Computed values

r²SCAN+rVV10 predicts that Se2SnZn (P63mc) has a formation energy of -0.49 eV per atom.
r2SCAN predicts that HgSe2Te2Zn3 (P3m1) (remark: without LO-TO splitting) has a highest zone-center phonon of 220 cm⁻¹.
vdW-DF-cx predicts that CoIr8Ru (P4/m) has a density of states within about 0.4 eV of the Fermi level of 1.054 states/eV per atom.
BEEF-vdW gives NbPd8Zr3 (C2/m) a volume of 17.4 Å³ per atom.
PBEsol gives Ga4InN5 (R3m) a hole mass (harmonic mean over directions) of 0.388 m_e, a shear modulus (Hill average) of 88.18 GPa, a Young's modulus (Hill average) of 226.1 GPa, an elastic constant C11 of 312.1 GPa and an elastic constant C12 of 107.7 GPa.
HSE06 gives Mn6AlGaN2 (Fm-3m) (remark: doubtful) a volume of 14.1 Å³ per atom.
B3LYP+SOC gives C2CsCu (P4/mmm) a shear modulus (Hill average) of 11.28 GPa, a Young's modulus (Hill average) of 29.30 GPa, an elastic constant C11 of 22.45 GPa, an elastic constant C12 of 10.07 GPa, an elastic constant C13 of 0.37 GPa and an elastic constant C33 of 233.6 GPa.
PBEsol predicts that HfTi2C3 (P3m1) has a bulk modulus of 199 GPa.